First-principles data

crystal & space group & system & functional & remark & result \\
\hline
ScRhCuSi2 & I-4m2 & (100) surface, 5.7 Å film & AM05 & - & vacuum work function 4.08 eV \\
Hf2 Ir2 La1 & I4/mmm, #139 & - & r²SCAN & - & density of states within about 0.4 eV of the Fermi energy 0.774 states/eV per atom \\
Ba4 I5 P1 & P-1, #2 & chlorine at the iodine position (Cl_I) (site 3 of 3), 1 in 15 & r²SCAN & - & substitution energy -0.98 eV \\
CdI2-type nickel dioxide & - & cobalt at the nickel position (Co_Ni), 1 in 18 & HSE06+D3(BJ) & doubtful: it includes the strain energy of another functional's geometry & substitution energy -0.65 eV \\
Ag2 In1 Sr2 & C2/c, #15 & (010) slab, 6.1 Å film & HSE12s & - & vacuum work function 2.79 eV \\
CaInBr3 & Cmcm & (110) surface, 8.0 Å film & optB86b-vdW & - & E_vac − E_VBM 6.08 eV \\
Mo3 W1 & Fm-3m, #225 & - & r²SCAN & - & lattice parameter a 6.318 angstrom; crystal density 12.43 g/cm^3; avg. NN distance r_NN 2.736 angstrom; average nearest-neighbor distance around Mo (CN = 8) 2.736 angstrom \\
cobalt metagermanate (CoGeO3) & C2/c, #15 & aluminum at the germanium position (Al_Ge), 1 in 8 & r²SCAN & - & lattice parameter a 9.606 angstrom; b-axis lattice constant 8.959 angstrom; c-axis lattice parameter 5.140 angstrom; average distance from the impurity site to the 4 nearest atoms 1.771 angstrom; change in average atomic volume -1.328 % \\
F8 Hf1 Sn2 & C2/m, #12 & - & MS-PBEl & doubtful: it includes the strain energy of another functional's geometry & ΔE_f -2.81 eV atom⁻¹ \\
Al4 La1 Pd2 Si1 & P4/nmm, #129 & gallium at the silicon position (Ga_Si), 1 in 4 & OFR2 & - & density of states within about 0.4 eV of the Fermi energy 0.375 states/eV per atom \\
3R-LiTiS2 & R-3m & - & r²SCAN & - & density of states within about 0.4 eV of the Fermi energy 0.544 states/eV per atom \\
Se6 Sn1 Sr5 & C2/m, #12 & (010) slab, 19.6 Å film & HSE & doubtful: it includes the strain energy of another functional's geometry & surface energy 0.69 J/m² \\
Al3 Co2 Zn1 & P4/mmm, #123 & (110) slab, 8.1 Å film & N12 & - & net magnetic moment μ 0.14 Bohr magnetons per atom \\
Au1 In1 Sb1 & F-43m, #216 & (110) slab, 9.4 Å film & GGA-PBEsol & - & computed bandgap 0.00 eV \\
Ag1 Au6 Ba2 Zn1 & C2/m, #12 & (010) slab, 10.3 Å film & HSE & - & computed bandgap 0.00 eV \\
Ti3AlN2 MAX phase & - & neutral vacancy on the aluminum sublattice (V_Al), 48-atom cell & vdW-DF2 & - & density of states within about 0.4 eV of the Fermi energy 0.581 states/eV per atom \\
AuSnSb2 & Cmmm & - & PBEsol+D3 & doubtful: it includes the strain energy of another functional's geometry & ΔE_f -0.04 eV atom⁻¹ \\
Au2 Cu1 Ni3 Sn6 & P-3m1, #164 & neutral antisite copper on the tin sublattice (Cu_Sn) (site 2 of 3), 36-atom cell & r²SCAN & - & density of states within about 0.4 eV of the Fermi energy 0.438 states/eV per atom \\
As1 Au3 Mg4 & R-3m, #166 & (10-10) slab, 6.7 Å film & GGA-PBEsol & - & vacuum work function 4.03 eV \\
Ba2 Rh1 & P42/mnm, #136 & (001) slab, 11.4 Å film & HSE & - & vacuum work function 2.30 eV \\
N1 O1 V16 & Cmmm, #65 & - & r²SCAN & - & volume 12.4 Å3/atom \\
Bi2AsTe & R-3m & neutral Bi vacancy, 32-atom cell & GGA-PBEsol & - & density of states within about 0.4 eV of the Fermi energy 0.446 states/eV per atom \\
ZrGaAl2 & P4/mmm & - & r²SCAN & - & lattice parameter a 4.066 angstrom; c-axis lattice parameter 4.098 angstrom \\
As2 Ni4 Y1 & P42/mnm, #136 & neutral vacancy on the arsenic sublattice (V_As), 28-atom cell, from the pure elements & GGA-PBEsol & - & ΔE_f 3.00 eV \\